CrF6LiPd (P42nm) / r²SCAN+U / density 4.41 g/cm³ / energy above competing phases -3 meV/atom